- Sc₂Zn₃Al [P6₃/mmc], neutral zinc vacancy defect (Vac_Zn), 36 atoms/cell: GGA-PBEsol D(E) averaged from about 0.4 eV below to about 0.4 eV above E_F 0.808 states/eV per atom
- NbMoCo₅Pt [P1]: PET-OMat-S (machine-learned potential) Hill-averaged shear modulus G_H 117.7 GPa, VRH-averaged elastic modulus E 300.6 GPa, Γ-point frequency of the computational cell's topmost phonon branch 277.5 cm⁻¹, polycrystalline Poisson's ratio ν (Hill average) 0.277, longitudinal wave velocity of the polycrystalline aggregate 5.819 km s⁻¹, S-wave velocity of the polycrystalline material 3.232 km s⁻¹
- Hf2CoCu3Al2 [P3m1], neutral Co vacancy, 32-atom cell, from the pure elements: GGA-PBEsol E_form 1.87 eV
- V6MnCo [P4/mmm], Ga substituting for Co, 1 in 4: r²SCAN substitution energy E_sub 0.19 eV
- Sc₃Pd₂Ge₄ [C2/m], neutral hydrogen interstitial (Hᵢ), 27-site supercell, all Δμ = 0 relative to the elemental phases: optPBE-vdW (remark: doubtful: it includes the strain energy of another functional's geometry) E_form 0.42 eV
- K₅LiSbAs [R3m]: BEEF-vdW incompressibility 13 GPa
- Ta₈Ni(110) surface [I4/mmm], slab thickness = 13.5 Å: r²SCAN vacuum work function 4.88 eV
- ZrRuIrAl [F-43m], palladium on the ruthenium site (Pd_Ru), 1 out of 8: r²SCAN lattice parameter a 6.296 Å, mean dopant–neighbour distance over the 8 closest atoms 2.742 Å, ΔV_atom/V_atom 0.584 %